DFT results

Within r²SCAN, Zr5Sn2C3 [R-3m] is found to have an E_f of -0.92 eV atom⁻¹.